Simulation summary

| Compound | System | Method | Remark | Hf Bader charge (ground state) [e] | Bader charge on core-ionised Hf, counting the hole's positive charge [e] |
|---|---|---|---|---|---|
| bare m-HfO₂(001) surface | surface Hf atom (bonded to 5 O, and to Cl of the adsorbate; 0.6 Å below the adsorbate-free surface's top heavy atom) beside intact adsorbed ZrCl4, surface concentration Γ = 0.95 nm⁻² | r2SCAN on r2SCAN+rVV10 geometries | the surface is metastable, as it has a lower form; partly dissociated, with a bond stretched by over 18%; a bond of the surface opens | 2.60 | 2.72 |